Simulation summary

Within r2SCAN+rVV10, non-crystalline B39H35N26 (1.960 g/cm3) (remark: a learned potential made the glass) is found to have an isochoric specific heat capacity from harmonic phonons at 100 K of 0.216 J/(g K), an isochoric specific heat capacity from harmonic phonons at 150 K of 0.411 J/(g K), an isochoric specific heat capacity from harmonic phonons at 200 K of 0.626 J/(g K), an isochoric specific heat capacity from harmonic phonons at 250 K of 0.849 J/(g K), an isochoric specific heat capacity from harmonic phonons at 300 K of 1.06 J/(g K) and an isochoric specific heat capacity from harmonic phonons at 400 K of 1.44 J/(g K).
non-crystalline (La2O3)0.505(Ta2O5)0.257(Al2O3)0.143(HfO2)0.095 was studied in r2SCAN+rVV10 (remark: a learned potential made the glass), where its isochoric specific heat capacity from harmonic phonons at 500 K equals 0.383 J/(g K) and its isochoric specific heat capacity from harmonic phonons at 600 K equals 0.394 J/(g K).
non-crystalline (SiO2)0.63(CaO)0.37 was studied in r2SCAN+rVV10 (remark: a learned potential made the glass), where its isochoric specific heat capacity from harmonic phonons at 500 K equals 0.920 J/(g K) and its isochoric specific heat capacity from harmonic phonons at 600 K equals 0.970 J/(g K).
Within r2SCAN+rVV10, non-crystalline (Ta2O5)0.587(ZrO2)0.333(SiO2)0.079 (remark: a learned potential made the glass) is found to have an isochoric specific heat capacity from harmonic phonons at 500 K of 0.382 J/(g K) and an isochoric specific heat capacity from harmonic phonons at 600 K of 0.397 J/(g K).
Within r2SCAN+rVV10, non-crystalline Si67C33 (2.352 g/cm3) (remark: a learned potential made the glass) is found to have an isochoric specific heat capacity from harmonic phonons at 500 K of 0.939 J/(g K) and an isochoric specific heat capacity from harmonic phonons at 600 K of 0.981 J/(g K).
non-crystalline (B2O3)0.68(Na2O)0.17(P2O5)0.15 was studied in r2SCAN+rVV10 (remark: a learned potential made the glass), where its isochoric specific heat capacity from harmonic phonons at 100 K equals 0.333 J/(g K), its isochoric specific heat capacity from harmonic phonons at 150 K equals 0.489 J/(g K), its isochoric specific heat capacity from harmonic phonons at 200 K equals 0.627 J/(g K), its isochoric specific heat capacity from harmonic phonons at 250 K equals 0.748 J/(g K), its isochoric specific heat capacity from harmonic phonons at 300 K equals 0.854 J/(g K) and its isochoric specific heat capacity from harmonic phonons at 400 K equals 1.03 J/(g K).
non-crystalline (Al2O3)0.693(TiO2)0.246(La2O3)0.061 was studied in r2SCAN+rVV10 (remark: a learned potential made the glass), where its isochoric specific heat capacity from harmonic phonons at 100 K equals 0.212 J/(g K), its isochoric specific heat capacity from harmonic phonons at 150 K equals 0.362 J/(g K), its isochoric specific heat capacity from harmonic phonons at 200 K equals 0.493 J/(g K), its isochoric specific heat capacity from harmonic phonons at 250 K equals 0.599 J/(g K), its isochoric specific heat capacity from harmonic phonons at 300 K equals 0.682 J/(g K) and its isochoric specific heat capacity from harmonic phonons at 400 K equals 0.795 J/(g K).
non-crystalline Ge36As20Te19Se25 (at.%) was studied in r2SCAN+rVV10 (remark: a learned potential made the glass), where its isochoric specific heat capacity from harmonic phonons at 100 K equals 0.206 J/(g K), its isochoric specific heat capacity from harmonic phonons at 150 K equals 0.245 J/(g K), its isochoric specific heat capacity from harmonic phonons at 200 K equals 0.264 J/(g K), its isochoric specific heat capacity from harmonic phonons at 250 K equals 0.273 J/(g K), its isochoric specific heat capacity from harmonic phonons at 300 K equals 0.279 J/(g K) and its isochoric specific heat capacity from harmonic phonons at 400 K equals 0.285 J/(g K).